r²SCAN+rVV10 run on low-cristobalite SiO2(101) (single-silanol coverage: 4.9 nm⁻²), band of the rock of CH2 bonded to C and N (mixed with the rock of CH3 bonded to C; the highest in wavenumber of 3 such; 2 modes per cell) at the reacting site after the step O-H* + Hf(NEt2)4 → O-Hf(NEt2)3* + HNEt2, 1.6 nm² cell (remark: such values missed their lab check in r2SCAN+rVV10; the product may have lower forms) finished: lowest harmonic frequency in the band = 1199 cm⁻¹, maximum harmonic wavenumber among the band's modes = 1207 cm⁻¹